DFT results

Q: What does r2SCAN+rVV10 give for the reaction Mo(NtBu)2(NMe2)2 → Mo(NtBu)2(NMe2)* + NMe2* (Mo(NtBu)2(NMe2)2 = bis(tert-butylimido)bis(dimethylamido)molybdenum) at a full inhibitor layer of 3-hexyne (bound by hexyne → C6H9* + ½ H2; 3.4 per nm²), less one molecule per cell, on W(110) (clean surface) (cell footprint 1.48 nm²) (remark: the inhibitors move aside, over an unknown barrier)?
A: The Bader charge of the reacting W atom at the transition state is 0.30 e, the Bader charge of the reacting Mo atom at the transition state is 2.09 e and the Bader charge of the reacting N atom at the transition state is -1.17 e.